DFT results

With r2SCAN, we obtain for Y2Ir4ZnGe3 (P-4m2) a colour CIELAB (L*) of 77, a colour CIELAB (a*) of -2, a colour CIELAB (b*) of 2 and a colour CIELAB (C*) of 3.

Calculations on AgPbScF6 (P-31c) with r2SCAN shifted to the HSE06 gap + spin-orbit coupling yield a refractive index at long wavelengths of 1.62, an electronic permittivity of 2.62, a refractive index at 589 nm of 1.64, a birefringence at long wavelengths of 0.015, a birefringence at 589 nm of 0.015 and a Abbe number of 44.